Calculated properties

Crystal, Space group, Case, Method, Remark, CBM depth below vacuum [eV], experiment
(110)-oriented Pb2SSe surface, "P2/m, No. 10", 3.7 Å slab, GGA-PBEsol, -, 3.77, -
stishovite (SiO2), "P42/mnm, No. 136", "(100)-oriented surface, 6.4 Å slab", PBE+D3, -, 4.10, SiO2 (amorphous): electron affinity 0.9 eV (298 K)
Ge2SSe, "Pmc21, No. 26", "sheet, 4 layers thick", HSE06@PBE, doubtful, 3.72, -
Li2TaNbO6, Amm2, "(010) surface, 9.8 Å film", GGA-PBEsol, -, 4.50, -